Simulation summary

Calculations on Sb substituting for Te (site 2 of 4) in Cd5Hg3Se2Te6 (Pmm2) (1 in 12) with PBEsol (remark: doubtful) yield a total magnetic moment per cell of 0.323 μB and a largest atomic spin magnetic moment of 0.050 μB.